Nb1 Zn1 Zr2 in #123; DFT (r2SCAN); color coordinate L*: 77; colour parameter a*: 1; CIELAB yellow-blue coordinate b*: -3; CIELAB chroma C*: 3
Cs1 Se1 Te1 Tl2 in #11; r2SCAN+rVV10; color coordinate L*: 59; colour parameter a*: 3; CIELAB yellow-blue coordinate b*: -3; CIELAB chroma C*: 4
Ge1 Rh7 in #225; DFT (r2SCAN); color coordinate L*: 89; colour parameter a*: -1; CIELAB yellow-blue coordinate b*: 5; CIELAB chroma C*: 5
In2 Mg2 Ni1 in #72; DFT (r2SCAN); color coordinate L*: 83; colour parameter a*: 3; CIELAB yellow-blue coordinate b*: -3; CIELAB chroma C*: 4
Nb2Al3 in Fdd2; DFT (r2SCAN); color coordinate L*: 75; colour parameter a*: 1; CIELAB yellow-blue coordinate b*: -1; CIELAB chroma C*: 1
Ga1 Sr1 in #2; DFT (r2SCAN); color coordinate L*: 78; colour parameter a*: -2; CIELAB yellow-blue coordinate b*: 3; CIELAB chroma C*: 4
Al3 Ba2 Mg6 in #189; DFT (r2SCAN); color coordinate L*: 78; colour parameter a*: 0.00; CIELAB yellow-blue coordinate b*: -6; CIELAB chroma C*: 6
Si1 Sn2 Ti6 in #189; DFT (r2SCAN); color coordinate L*: 73; colour parameter a*: 3; CIELAB yellow-blue coordinate b*: -6; CIELAB chroma C*: 6
Ru5 Zn1 Zr6 in #71; DFT (r2SCAN); color coordinate L*: 76; colour parameter a*: 2; CIELAB yellow-blue coordinate b*: 2; CIELAB chroma C*: 3
Cu1 Hf1 Ni1 Sc1 in #216; DFT (r2SCAN); color coordinate L*: 68; colour parameter a*: -1; CIELAB yellow-blue coordinate b*: -6; CIELAB chroma C*: 6
Al1 La1 Pt1 in #189; DFT (r2SCAN); color coordinate L*: 77; colour parameter a*: -3; CIELAB yellow-blue coordinate b*: 4; CIELAB chroma C*: 5
I1 Pd1 Te1 in #131; r2SCAN+rVV10; color coordinate L*: 77; colour parameter a*: 1; CIELAB yellow-blue coordinate b*: 2; CIELAB chroma C*: 2
SrPdO2 in Cmme; DFT (r2SCAN); color coordinate L*: 48; colour parameter a*: 8; CIELAB yellow-blue coordinate b*: -3; CIELAB chroma C*: 9
Ga1 Ge1 Pt6 Sr2 in #12; DFT (r2SCAN); color coordinate L*: 76; colour parameter a*: 2; CIELAB yellow-blue coordinate b*: -2; CIELAB chroma C*: 3
Li2 P1 Pt1 in #160; DFT (r2SCAN); color coordinate L*: 75; colour parameter a*: 3; CIELAB yellow-blue coordinate b*: 13; CIELAB chroma C*: 14
Na1 P2 Ru2 in #139; DFT (r2SCAN); color coordinate L*: 72; colour parameter a*: -6; CIELAB yellow-blue coordinate b*: 3; CIELAB chroma C*: 7
manganese aluminum germanide in #8; DFT (r2SCAN); color coordinate L*: 78; colour parameter a*: 1; CIELAB yellow-blue coordinate b*: -2; CIELAB chroma C*: 2
Ba2 Cu1 P1 Pd6 in #166; DFT (r2SCAN); color coordinate L*: 75; colour parameter a*: -2; CIELAB yellow-blue coordinate b*: -5; CIELAB chroma C*: 5
In3 Rh1 Sc3 Si2 in #189; DFT (r2SCAN); color coordinate L*: 75; colour parameter a*: 2; CIELAB yellow-blue coordinate b*: -5; CIELAB chroma C*: 5
Ag3 S4 Ti1 in #215; r2SCAN+rVV10; color coordinate L*: 46; colour parameter a*: 1; CIELAB yellow-blue coordinate b*: -16; CIELAB chroma C*: 16
B2 Li1 Ru2 in #127; DFT (r2SCAN); color coordinate L*: 78; colour parameter a*: -1; CIELAB yellow-blue coordinate b*: 5; CIELAB chroma C*: 5
Sc3Pd in Pnma; DFT (r2SCAN); color coordinate L*: 78; colour parameter a*: 0.00; CIELAB yellow-blue coordinate b*: 8; CIELAB chroma C*: 8
Ag1 In3 La1 in #12; DFT (r2SCAN); color coordinate L*: 85; colour parameter a*: 0.00; CIELAB yellow-blue coordinate b*: 1; CIELAB chroma C*: 1
Bi1 In4 Te3 in #139; r2SCAN+rVV10; color coordinate L*: 78; colour parameter a*: -1; CIELAB yellow-blue coordinate b*: -7; CIELAB chroma C*: 7
Au3 Pd4 in #71; DFT (r2SCAN); color coordinate L*: 82; colour parameter a*: 1; CIELAB yellow-blue coordinate b*: 5; CIELAB chroma C*: 5
Co1 Rh2 in #164; DFT (r2SCAN); color coordinate L*: 90; colour parameter a*: 0.00; CIELAB yellow-blue coordinate b*: 3; CIELAB chroma C*: 3
Ag3 Cu2 Y3 in #189; DFT (r2SCAN); color coordinate L*: 76; colour parameter a*: 3; CIELAB yellow-blue coordinate b*: 1; CIELAB chroma C*: 3
Al1 Hf1 Pd1 in #62; DFT (r2SCAN); color coordinate L*: 76; colour parameter a*: 4; CIELAB yellow-blue coordinate b*: 3; CIELAB chroma C*: 5
In4 Pt1 Y1 in #63; DFT (r2SCAN); color coordinate L*: 83; colour parameter a*: -1; CIELAB yellow-blue coordinate b*: 1; CIELAB chroma C*: 2
Ca3 Ga2 Rh4 in #12; DFT (r2SCAN); color coordinate L*: 77; colour parameter a*: 2; CIELAB yellow-blue coordinate b*: -1; CIELAB chroma C*: 2
Ga1 La2 Zn2 in #65; DFT (r2SCAN); color coordinate L*: 81; colour parameter a*: 1; CIELAB yellow-blue coordinate b*: -1; CIELAB chroma C*: 1
Ga5 In1 La6 in #71; DFT (r2SCAN); color coordinate L*: 84; colour parameter a*: -4; CIELAB yellow-blue coordinate b*: 1; CIELAB chroma C*: 5